Computed values

| Formula | Symmetry | System | Theory | Result | observed |
|---|---|---|---|---|---|
| STi | I4$_1$md | - | PBEsol | theoretical E$_{gap}$ 0.00 eV | - |
| AlB2-type B$_2$Zr (10-11) surface | - | 10.8-Å-thick slab | r2SCAN | electron work function 4.10 eV | B2Zr (P6/mmm): work function 3.67 eV (extrapolated to 0 K; increases linearly with temperature, thermionic emission) |